First-principles data

Sn2La5Ge (space group Pbam) by vdW-DF2 => density of states within about 0.4 eV of the Fermi energy 1.027 states/eV per atom
Sr2AgZn4Ga3 (space group P-4m2) by PBEsol => density of states within about 0.4 eV of the Fermi energy 0.430 states/eV per atom
Hf2Ti2Cr3N7 (space group R3m), C substituting for N (site 6 of 7), 4.76% C by r²SCAN+rVV10 (remark: doubtful) => density of states within about 0.4 eV of the Fermi energy 0.268 states/eV per atom, electron spin polarization in an energy window around E_F -28.60 %, total magnetization of the cell 19.8 Bohr magnetons, largest atomic spin magnetic moment 2.354 Bohr magnetons
Ni4Ir3 (space group I4/mmm), Rh substitutional on Ir (next to 8 Ir and 4 Ni), substituted fraction x = 1/15 by HSE06 => density of states within about 0.4 eV of the Fermi energy 0.793 states/eV per atom
Ga2InTi5 (space group I4/mcm), neutral Ti on the Ga site, periodic cell with 32 atoms by r2SCAN => density of states within about 0.4 eV of the Fermi energy 1.122 states/eV per atom
Ga4Co3Fe (space group P4/mmm), Al substitutional on Ga (next to 4 Co and 4 Fe), dopant: Al, 25% by AM05 => density of states within about 0.4 eV of the Fermi energy 0.673 states/eV per atom, electron spin polarization in an energy window around E_F -13.01 %, total magnetization of the cell 0.265 Bohr magnetons, largest atomic spin magnetic moment 0.316 Bohr magnetons
Au5La (space group P6/mmm), Sc substitutional on La, substituted fraction x = 1/6 by r2SCAN => density of states within about 0.4 eV of the Fermi energy 0.497 states/eV per atom
AlAg6Mg (space group P4/mmm), Cd substitutional on Al, substituted fraction x = 1/4 by optPBE-vdW => density of states within about 0.4 eV of the Fermi energy 0.288 states/eV per atom
In2Ni4LaCa (space group Pmm2) by HSE06 => density of states within about 0.4 eV of the Fermi energy 0.494 states/eV per atom
YScGe2 (space group Pmc21) by PBEsol => density of states within about 0.4 eV of the Fermi energy 0.504 states/eV per atom
Ir2Sc2O7 (space group Fd-3m), neutral O self-interstitial, periodic cell with 44 atoms by PBEsol => density of states within about 0.4 eV of the Fermi energy 0.378 states/eV per atom
La3NiCu3 (space group C2/m) by r2SCAN => density of states within about 0.4 eV of the Fermi energy 0.724 states/eV per atom
Mg5Sc3 (space group Cmmm), neutral Mg vacancy (site 3 of 3), 32-atom cell by PBEsol => density of states within about 0.4 eV of the Fermi energy 0.978 states/eV per atom
PtCu3 (space group Pm-3m), Sb substituting for Cu, 1 in 24 by PBEsol => density of states within about 0.4 eV of the Fermi energy 0.336 states/eV per atom
W3TaS6Se2 (space group Pmm2), Cl substitutional on Se, substituted fraction x = 1/4 by r²SCAN+D3(BJ) => density of states within about 0.4 eV of the Fermi energy 0.155 states/eV per atom
AlSr3O (space group Pm-3m), neutral vacancy on the Al sublattice, periodic cell with 40 atoms by mBEEF => density of states within about 0.4 eV of the Fermi energy 0.536 states/eV per atom
Hf4Ni3P8 (space group P-4m2), Te substituting for P (site 3 of 4), 12.5% Te by r²SCAN-L => density of states within about 0.4 eV of the Fermi energy 0.420 states/eV per atom
D024 Pt3Ti, Rh substitutional on Ti (site 2 of 2), substituted fraction x = 1/12 by r²SCAN+rVV10 => density of states within about 0.4 eV of the Fermi energy 0.586 states/eV per atom, electron spin polarization in an energy window around E_F -12.75 %, total magnetization of the cell 2.603 Bohr magnetons, largest atomic spin magnetic moment 1.187 Bohr magnetons
Pd4RhTi5 (space group P4/mmm) by r²SCAN-L => density of states within about 0.4 eV of the Fermi energy 1.212 states/eV per atom
Ga4PBi3 (space group P-43m) by r2SCAN => density of states within about 0.4 eV of the Fermi energy 0.081 states/eV per atom, arithmetic mean of the Voigt and Reuss shear moduli 28.38 GPa, Hill Young's modulus E_H 71.59 GPa, c11 77.59 GPa, c12 36.18 GPa, c44 35.06 GPa
SnPd2 (space group Pnma), Al substitutional on Sn, substituted fraction x = 1/8 by r²SCAN+D3(BJ)+SOC => density of states within about 0.4 eV of the Fermi energy 0.315 states/eV per atom
ReNbS2Te2 (space group Imm2) by r²SCAN+SOC => density of states within about 0.4 eV of the Fermi energy 0.485 states/eV per atom
Ca2RhIr3Sn4 (space group P-4m2) by SG4 => density of states within about 0.4 eV of the Fermi energy 0.499 states/eV per atom
In4NAs2Sb (space group R3m), neutral Sb on the In site (next to 1 As and 3 N), periodic cell with 32 atoms by BEEF-vdW => density of states within about 0.4 eV of the Fermi energy 0.157 states/eV per atom